{"compound": "cyclo[CCH₂CHCHCH]* on Hf/N-terminated HfN(100)", "method": "optB88-vdW//rev-vdW-DF2", "remark": "the same calculation in rev-vdW-DF2 missed its lab check", "formation energy (against CH4(g) and H2(g)) [eV]": 5.12}
{"compound": "near-interface Ga_Hf in an a-HfO₂/a-InGaZnO₄ stack", "system": "1.7 Å into the amorphous HfO2 from interface 2, at a site bonded to 6 O, Fermi level at the VBM of amorphous InGaZnO4, against α-Ga and hcp Hf", "method": "DFT-HSE06", "remark": "one site in one model; a hybrid's energy for a metal is a doubtful reference; not checked against measurements", "formation energy (charge +1) [eV]": 4.82, "formation energy (charge 0) [eV]": 7.00, "formation energy (charge -1) [eV]": 8.57}
{"compound": "silicon vacancy near the interface of SiO₂ with the (001) surface of relaxed Si₀.₅Ge₀.₅", "system": "0.8 Å into the Si0.5Ge0.5 from interface 2, at a site bonded to 1 Ge + 2 O + 1 Si, Fermi level at the VBM of Si0.5Ge0.5, against Si", "method": "DFT-HSE06", "remark": "one site in one model; not checked against measurements", "formation energy (charge 0) [eV]": 2.70}
{"compound": "near-interfacial V_Ge center in a SiO₂-on-Ge(001) stack", "system": "3.4 Å inside the Ge as measured from interface 1, site with 4 bonds to Ge, E_F = 0 (VBM of Ge), relative to elemental Ge", "method": "DFT-r2SCAN", "remark": "one site in one model; not checked against measurements", "formation energy (charge -4) [eV]": 4.27}
{"compound": "O vacancy near the interface of amorphous HfO₂ on monolayer WSe₂", "system": "3.2 Å inside amorphous HfO₂ from interface 1, site coordinated by 3 Hf, Fermi level at the valence band maximum of single-layer WSe₂, relative to O₂ molecules", "method": "r2SCAN+rVV10", "remark": "one site in one model; the defect moves or rebonds away from this site; not checked against measurements", "formation energy (charge +1) [eV]": 4.66, "formation energy (charge 0) [eV]": 6.08}
{"compound": "CH2 adsorbed on Si-terminated CoSi2(111) precovered with 2.7 Co per nm²", "system": "1.12 nm² cell", "method": "rev-vdW-DF2", "remark": "this method missed its lab check on clean surfaces", "formation energy (against CH4(g) and H2(g)) [eV]": 0.84, "change in adsorption energy from the clean surface (positive if weaker) [eV]": 0.05}
{"compound": "interstitial oxygen in amorphous indium gallium zinc oxide (In:Ga:Zn = 3:1:1)", "system": "averaged across sites, E_F at the CBM, relative to half the O₂ energy", "method": "DFT-r2SCAN", "remark": "a learned potential made the glass; not checked against measurements, and a related check on crystals missed", "formation energy (charge -2) [eV]": -0.39}
{"compound": "Cl-doped amorphous Ga-Zn-O (one Cl_O, Ga:Zn = 5:1)", "system": "on a threefold O site with Ga (1.81, 1.92 Å) and Zn (2.02 Å) neighbors in the defect-free host, Fermi energy at the conduction band edge, with respect to ½Cl₂ and ½O₂", "method": "HISS", "remark": "a learned potential made the glass; not checked against measurements; one site in one model; the ion has left its site, so it's more like an interstitial near a neutral vacancy; includes a lasting rearrangement of the glass", "formation energy (charge -1) [eV]": 3.06}
{"compound": "Al(CH3CH(CH2)CH3)2Cp adsorbed on Al-terminated D023-ZrAl3(110)", "method": "RPBE//rev-vdW-DF2", "remark": "the same calculation in rev-vdW-DF2 missed its lab check; some starts fell apart, so it may be short-lived", "formation energy (against Al(CH3CH(CH2)CH3)2Cp(g)) [eV]": 0.57, "formation energy (against Al(s), CH4(g) and H2(g)) [eV]": 13.42}
{"compound": "BH₂(ads) on B-precovered Mo(321) with an B areal density of 16.2 × 10^14 cm⁻²", "system": "A = 1.11 nm²", "method": "r2SCAN+rVV10//rev-vdW-DF2", "remark": "the same calculation in rev-vdW-DF2 missed its lab check on clean surfaces; the search may have missed a lower arrangement of the layer", "formation energy (against BH3(g) and H2(g)) [eV]": -2.30, "change in adsorption energy from the clean surface (positive if weaker) [eV]": 0.66}
{"compound": "atomic Co adsorbed on Al/Co-terminated CoAl(110) precovered with 4.4 AlCl per nm²", "system": "0.91 nm² cell", "method": "rev-vdW-DF2", "remark": "this method missed its lab check on clean surfaces", "formation energy (against Co(s)) [eV]": 0.50}
{"compound": "F-doped amorphous In-Zn-O (one F_O, In:Zn = 1:2)", "system": "at an O site originally bonded to Zn at 1.95 Å, In at 2.15 Å, In at 2.23 Å, Zn at 2.46 Å, In at 2.48 Å, Fermi level at the conduction band minimum, against ½F2 and ½O2", "method": "DFT-HSE06", "remark": "a learned potential made the glass; not checked against measurements; one site in one model", "formation energy (charge +1) [eV]": -1.87}
{"compound": "interstitial H in amorphous In-Ga-Sn oxide (In:Ga:Sn = 1:1:1)", "system": "mean over sites, Fermi level at the conduction band minimum, against ½H2", "method": "DFT-HSE06", "remark": "a learned potential made the glass; not checked against measurements", "formation energy (charge +1) [eV]": -1.06, "formation energy (charge -1, counting only the hydride at -1) [eV]": 1.40}
{"compound": "near-interfacial V_Ge center in a GeO₂-on-Ge(001) stack", "system": "0.1 Å into the amorphous GeO2 from interface 2, at a site bonded to 1 Ge + 3 O, Fermi level at the VBM of Ge, against Ge", "method": "DFT-HSE06", "remark": "one site in one model; includes a wider rearrangement of the stack; not checked against measurements", "formation energy (charge 0) [eV]": 0.37}
{"compound": "cyclo[C(CH₂CH₃)(O)CHCCCH] surface species on iridium (100)", "method": "optB88-vdW//rev-vdW-DF2", "remark": "the same calculation in rev-vdW-DF2 missed its lab check", "formation energy (against CH4(g), H2O(g) and H2(g)) [eV]": 6.49}
{"compound": "C2/NiAl(100) (Al-terminated)", "method": "r2SCAN+rVV10//rev-vdW-DF2", "remark": "the same calculation in rev-vdW-DF2 missed its lab check", "formation energy (against CH4(g) and H2(g)) [eV]": 3.53}
{"compound": "RuF on the Al/Ru-terminated (110) surface of RuAl", "method": "r2SCAN+rVV10//rev-vdW-DF2", "remark": "the same calculation in rev-vdW-DF2 missed its lab check; the slab's lower magnetic state isn't used", "formation energy (against Ru(s), HF(g) and H2(g)) [eV]": 0.42}
{"compound": "F-doped amorphous In-Ga-O (one F_O, In:Ga = 3:1)", "system": "E_F at CBM, vs. ½F₂ and ½O₂, original O-site coordination: 1 Ga (1.91 Å) + 3 In (2.20, 2.21, 2.33 Å)", "method": "DFT-HSE06", "remark": "a learned potential made the glass; not checked against measurements; one site in one model; includes a lasting rearrangement of the glass", "formation energy (charge +1) [eV]": -0.90}
{"compound": "H_i near the a-HfO₂/1L-WS₂ interface", "system": "4.3 Å into the amorphous HfO2 from interface 1, bonded to 1 Hf + 1 O at charge +1, bonded to 2 Hf at charge -1, Fermi level at the VBM of monolayer WS2, against H2 molecules", "method": "HISS", "remark": "one site in one model; its depth differs with its charge; not checked against measurements", "formation energy (charge -1) [eV]": 3.15}
{"compound": "an N vacancy near the interface of Al2O3 on Al0.25Ga0.75N(0001)", "system": "6.1 Å into the Al0.25Ga0.75N from interface 2, the N face, (000-1), of Al0.25Ga0.75N against Al2O3, at a site bonded to 4 Ga, Fermi level at the VBM of Al0.25Ga0.75N, against N2 molecules", "method": "DFT-r2SCAN", "remark": "one site in one model; not converged with the cell's size; not checked against measurements", "formation energy (charge +3) [eV]": 0.72}
{"compound": "interstitial H in amorphous In-W oxide (In:W = 14:1)", "system": "mean over sites, Fermi level at the conduction band minimum, against ½H2", "method": "DFT-r2SCAN", "remark": "a learned potential made the glass; not checked against measurements; single trapped electrons weren't searched, and may be lower in hybrids", "formation energy (charge +1) [eV]": -1.10, "formation energy (charge -1, counting only the hydride at -1) [eV]": 1.45}
{"compound": "vacancy on the Ga site near the interface of SiO₂ on both polar surfaces of GaN", "system": "3.9 Å into the GaN from interface 2, the N face, (000-1), of GaN against SiO2, at a site bonded to 4 N, Fermi level at the VBM of GaN, against α-Ga", "method": "DFT-r2SCAN", "remark": "one site in one model; not checked against measurements", "formation energy (charge 0) [eV]": 7.37, "formation energy (charge -1) [eV]": 8.24, "formation energy (charge -2) [eV]": 9.52}
{"compound": "Al(N(CH3)3) adsorbed on Rh(111) precovered with 9.9 AlCl per nm²", "system": "A = 1.01 nm²", "method": "RPBE//rev-vdW-DF2", "remark": "the same calculation in rev-vdW-DF2 missed its lab check on clean surfaces; the surface itself rearranges; the layer rearranges into a higher form than its reference, and a lower one may exist; an adsorbed state may be short-lived", "formation energy (against Al(s), CH4(g), NH3(g) and H2(g)) [eV]": 3.44, "change in adsorption energy from the clean surface (positive if weaker) [eV]": 2.03}
{"compound": "interstitial oxygen in amorphous indium gallium zinc oxide (In:Ga:Zn = 4:2:3)", "system": "at a site where it rests at charge 0 as a peroxide ion, with O bonded to In at 2.12 Å, In at 2.20 Å, In at 2.55 Å, and O bonded to Zn at 1.94 Å, In at 2.18 Å, Ga at 2.23 Å, Fermi level at the conduction band minimum, against ½O2", "method": "DFT-r2SCAN", "remark": "a learned potential made the glass; not checked against measurements, and a related check on crystals missed; a single hole may be bound too weakly; one site in one model; includes a lasting rearrangement of the glass", "formation energy (charge -1) [eV]": 0.08}